Computed values

| Formula | Space group | Method | Unscreened Drude plasma energy [eV] | Minimum unscreened plasma energy over polarizations [eV] | Lowest plasmon excitation energy [eV] | Solar absorptance of an opaque sample [%] | Daylight transmittance of a 10 nm film [%] | Width of the energy range where the principal components of Re ε differ in sign [eV] |
|---|---|---|---|---|---|---|---|---|
| Zr4AgC3 | P63/mmc | DFT-r2SCAN | 2.73 | 2.05 | 14.62 | 48 | 32 | 0.00 |